First-principles data

Task: estimate the r²SCAN with HSE06's shift result for non-crystalline Ge39Te50S11 (at.%) (remark: a learned potential made the glass).
Answer: refractive index n at λ = 1550 nm 4.014

Task: estimate the r²SCAN with HSE06's shift result for non-crystalline Ge32Te36Se32 (at.%) (remark: a learned potential made the glass).
Answer: refractive index n at λ = 1550 nm 3.403

Task: estimate the r²SCAN with HSE06's shift result for non-crystalline Ge32Sb30S38 (at.%) (remark: a learned potential made the glass).
Answer: refractive index n at λ = 1550 nm 4.006

Task: estimate the r²SCAN with HSE06's shift result for amorphous Sn14As5Se72Te9 (remark: a learned potential made the glass).
Answer: refractive index n at λ = 1550 nm 2.910

Q: What does r²SCAN with HSE06's shift give for non-crystalline Ge13Te53Se34 (at.%) (remark: a learned potential made the glass)?
A: The refractive index n at λ = 1550 nm is 3.870.

Q: What does r²SCAN with HSE06's shift give for non-crystalline Si15As7Se78 (at.%) (remark: a learned potential made the glass)?
A: The refractive index n at λ = 1550 nm is 2.364.

Q: What does r²SCAN with HSE06's shift give for amorphous Ge29Sb22Se49 (remark: a learned potential made the glass)?
A: The refractive index n at λ = 1550 nm is 3.610.

Task: estimate the r²SCAN with HSE06's shift result for non-crystalline Ge32Sb20Te48 (at.%) (remark: a learned potential made the glass).
Answer: refractive index n at λ = 1550 nm 5.137

Task: estimate the r²SCAN with HSE06's shift result for non-crystalline Sn11Ge12Te39Se38 (at.%) (remark: a learned potential made the glass).
Answer: refractive index n at λ = 1550 nm 3.633

Q: What does r²SCAN with HSE06's shift give for non-crystalline Ge43Si17Se40 (at.%) (remark: a learned potential made the glass)?
A: The refractive index n at λ = 1550 nm is 3.626.

Task: estimate the r²SCAN with HSE06's shift result for amorphous Ge7Te55Se38 (remark: a learned potential made the glass).
Answer: refractive index n at λ = 1550 nm 4.293

Task: estimate the r²SCAN with HSE06's shift result for amorphous In8Ga5Te87 (remark: a learned potential made the glass).
Answer: refractive index n at λ = 1550 nm 4.669